DFT results

Task: estimate the rev-vdW-DF2 result for the (1 1 0) surface of Al2NiMn in P4/mmm, #123 (3.9 Å thick film) (remark: doubtful: it includes the strain energy of another functional's geometry).
Answer: surface energy per unit area 1.99 J/m²